Calculated properties

Br-doped ZnSe (F-43m, 3.4×10²⁰ cm⁻³, 1.56% of Se sites substituted) (periodic array of neutral dopants, at the undoped r2SCAN lattice, no spin-orbit coupling) was studied in TASK on r2SCAN geometries (remark: the same calculation in HSE06 missed its lab check), where its calculated change in the band gap (undoped host with as many electrons in jellium) equals -0.018 eV, its rise of the absorption edge (undoped host with as many electrons in jellium) equals 0.831 eV, its optical effective mass (undoped host with as many electrons in jellium) equals 0.320 m_e and its unscreened plasma energy (undoped host with as many electrons in jellium) equals 1.22 eV.
Si3Ge (space group P-4m2) in which Tl replaces 6.25% of the Ge atoms (7.5×10²⁰ cm⁻³) (ordered alloy, periodic array of neutral dopants, at the undoped r2SCAN lattice, no spin-orbit coupling) was studied in TASK on r2SCAN geometries (remark: the same calculation in HSE06 missed its lab check), where its calculated change in the band gap (undoped host with as many holes in jellium) equals 0.017 eV, its optical effective mass (undoped host with as many holes in jellium) equals 0.316 m_e and its unscreened plasma energy (undoped host with as many holes in jellium) equals 1.81 eV.
rutile GeO2 (P42/mnm) with a 6.25% Sb fraction on the Ge sublattice (2.2×10²¹ cm⁻³) (periodic array of neutral dopants, at the undoped r2SCAN lattice, no spin-orbit coupling) was studied in HSE06 on r2SCAN geometries (remark: this method missed its lab check), where its calculated change in the band gap (undoped host with as many electrons in jellium) equals -0.178 eV, its rise of the absorption edge (undoped host with as many electrons in jellium) equals 1.782 eV, its optical effective mass (undoped host with as many electrons in jellium) equals 0.510 m_e and its unscreened plasma energy (undoped host with as many electrons in jellium) equals 2.46 eV.
Zn2SnO4 (P4122) with Ce on 6.25% of the Zn sites (1.5×10²¹ cm⁻³) (periodic array of neutral dopants, site beside 4 O, at the undoped r2SCAN lattice, site symmetry 2, no spin-orbit coupling) was studied in r²SCAN (remark: the same calculation in HSE06 missed its lab check), where its calculated change in the band gap (undoped host with as many electrons in jellium) equals -0.021 eV, its rise of the absorption edge (undoped host with as many electrons in jellium) equals 1.362 eV, its optical effective mass (undoped host with as many electrons in jellium) equals 0.469 m_e and its unscreened plasma energy (undoped host with as many electrons in jellium) equals 2.13 eV.